DFT results

Ni₂Si (dinickel silicide) (Pnma), interstitial oxygen paired with a missing silicon atom
functional: PBEsol + defect scattering theory
remark: not checked against measurements
isotropic average of the dilute-limit defect resistivity per at.%: 34.8 μΩ cm per at.%

Al₈Mo₃ (C2/m), interstitial nitrogen paired with a missing aluminum atom, V_Al on Wyckoff 4i with nearest neighbor Al at 2.65 Å, β = 101°
functional: LAK + defect scattering theory
remark: not checked against measurements; only the initial slope, as a whole at.% may add far less
isotropic average of the dilute-limit defect resistivity per at.%: 1830 μΩ cm per at.%

Al2La (Fd-3m), added La atom, having taken the site of one Al, which it pushed off
functional: LAK + defect scattering theory
remark: not checked against measurements; less reliable, as a host atom has left its site
residual resistivity increase per at.% of defects, dilute limit: 83.9 μΩ cm per at.%

ScAl (Pm-3m), added Sc atom, kick-out configuration on an Al site
functional: RPBE + defect scattering theory
remark: not checked against measurements; may not be converged with the cell's size; less reliable, as a host atom has left its site; may depend on the cell's size; it's magnetic in only some functionals
residual resistivity increase per at.% of defects, dilute limit: 44.7 μΩ cm per at.%

Al₃Li (Pm-3m), interstitial carbon paired with a missing aluminum atom, in a hole beside the vacant site
functional: PBEsol + defect scattering theory
remark: not checked against measurements
residual resistivity increase per at.% of defects, dilute limit: 11.1 μΩ cm per at.%

CuAl (C2/m), interstitial fluorine paired with a missing copper atom, vacant Cu 4i site, closest neighbor Al (2.49 Å), cell angle β = 125°
functional: RPBE + defect scattering theory
remark: not checked against measurements
isotropic average of the dilute-limit defect resistivity per at.%: 11.0 μΩ cm per at.%

Cu2Al3 (P-3m1), interstitial N next to a vacancy of Al, vacancy on the 1a Al site
functional: RPBE + defect scattering theory
remark: not checked against measurements; only metastable, as the same atoms are lower as a pair
isotropic average of the dilute-limit defect resistivity per at.%: 28.8 μΩ cm per at.%

NiSi₂ (nickel disilicide) (Fm-3m), Co on Ni's site near Ni on Si's site
functional: LAK + defect scattering theory
remark: not checked against measurements; the real crystal may never be dilute in its defects; probably only metastable against splitting into two defects
residual resistivity increase per at.% of defects, dilute limit: 20.9 μΩ cm per at.%